Simulation summary

r2SCAN+D4 run on In4Al2NSbAs4 (Pm) (remark: doubtful: it includes the strain energy of another functional's geometry) finished: enthalpy of formation = -0.26 eV atom⁻¹
r2SCAN+rVV10 run on GeTiN2O (I4mm) finished: hole effective mass m_h* harmonically averaged over directions = 0.634 m_e
PBEsol run on HgZn3OTe3 (R3m) (remark: without LO-TO splitting) finished: maximum zone-center phonon frequency (no LO-TO splitting) = 513 cm-1
PBEsol+D3 run on Cl3F (Cmc21), P = 4 GPa finished: calculated direct band gap = 1.759 eV
r2SCAN run on Ca2CuZn6 (P-3m1) finished: crystal density = 5.539 g/cc, average nearest-neighbour interatomic distance = 2.684 angstrom, a-axis lattice constant = 5.578 angstrom, lattice parameter c = 5.963 angstrom, average distance from the Cu site to its 6 nearest neighbors = 2.588 angstrom
sX-LDA run on In4P2AsSb (P-4m2) (remark: doubtful: the gap is so narrow that the bands may be crossed or inverted) finished: calculated band gap = 0.09 eV
PET-OMat-S (machine-learned potential) run on Ga2GeTe (I-42d), +2% (001) biaxial strain finished: lowest zone-center optical phonon frequency (negative if imaginary) = 54.29 cm-1
RS-DDH run on BaTaNbO6 (Cm) finished: calculated band gap = 6.03 eV
r2SCAN50 run on Rb4KH5 (R-3m) finished: calculated direct band gap = 6.456 eV
mBEEF run on ScBiSe2Cl2 (Cm) (remark: doubtful: it includes the strain energy of another functional's geometry) finished: enthalpy of formation = -1.40 eV atom⁻¹
HSE06 run on Mg3Mn2HgS6 (P3m1) (remark: not the ground state) finished: crystal density = 3.428 g/cc, average nearest-neighbour interatomic distance = 2.460 angstrom, a-axis lattice constant = 4.061 angstrom, lattice parameter c = 19.53 angstrom, average distance from the Mn site to its 4 nearest neighbors = 2.458 angstrom
r2SCAN run on BaSrAg4Ge2Si2 (Amm2), +4.5% biaxial strain in the (001) plane finished: lowest zone-center optical phonon frequency (negative if imaginary) = 34.92 cm-1